Computed values

With DFT (r2SCAN), we obtain for the (211) face of Ir$_3$Si$_7$ (space group Im$\bar{3}$m) (terminated by half a layer of Si, with 2 Si beneath) a surface formation energy of 1.41 J/m2. Calculations on the (101) surface of TbCo2Si2 (space group I4/mmm) (ending in half a plane of Tb over Co) with DFT (r2SCAN) yield a surface formation energy of 2.33 J/m2. With DFT (r2SCAN), we obtain for the (100) face of MgSi$_2$B$_{12}$ (space group Pnma) (Mg-terminated, with 2 Si beneath) a surface formation energy of 2.16 J/m2. Calculations on the (10$\bar{1}$) face of Mg$_2$V$_4$O$_9$ (space group C2/c) (terminated by 2 O, with O beneath) with DFT (r2SCAN) yield a surface formation energy of 1.28 J/m2.